Calculated properties

SnSi$_2$O$_6$ (space group C222, No. 21), +1.6% biaxial strain in the (001) plane
functional: rigid-ion Morse (force field)
atomic volume: 17.0 Å3/atom

LaIrGe$_3$ (space group I4mm, No. 107), on the lattice of LaIrSi3
functional: PBEsol
average DOS within approximately ±0.2 eV of the Fermi level: 0.274 states/eV per atom

RuPtGeSi (space group P21), +3% biaxial strain in the (010) plane
functional: PBE
atomic volume: 14.8 Å3/atom

TiTaC2 (space group C2/m), +0.75% uniaxial strain along [001]
functional: PET-OMAD-S (machine-learned potential)
atomic volume: 10.5 Å3/atom

Pb2HfTiO6 (space group Pmm2)
functional: PBEsol
ρ: 9.125 g/cm^3
⟨d$_{NN}$⟩: 2.036 Å
cell parameter a: 4.013 Å
unit cell dimension b: 7.930 Å
⟨d⟩ from the Hf site to its 6 NNs: 2.076 Å

FeSe (space group P4/nmm), -1.5% uniaxial strain along [110]
functional: rev-vdW-DF2
remark: doubtful
average DOS within approximately ±0.2 eV of the Fermi level: 0.774 states/eV per atom
mean Fermi velocity ⟨v$_F$⟩: 2.415 10⁵ m/s
strain-induced change in total energy: 2.028 meV/atom
applied uniaxial stress (σ > 0 for tension): -2.226 GPa

Fe$_2$P (diiron phosphide) (space group P-62m, No. 189), spins ferromagnetic
functional: PBEsol
cell parameter a: 5.715 Å
lattice constant c: 3.404 Å
ρ: 7.381 g/cm^3
⟨d$_{NN}$⟩: 2.229 Å
expt.: Fe2P (C22 type, P-62m): a = 5.864, c = 3.46 Å (X-ray diffraction); Fe2P (P-62m): density 6.8 g/cm³ (300 K)

BiSb$_3$Se$_3$Te$_3$, nanosheet, +2% uniaxial strain in its plane, at right angles to a shortest lattice vector
functional: r2SCAN
remark: doubtful
IP: 5.65 eV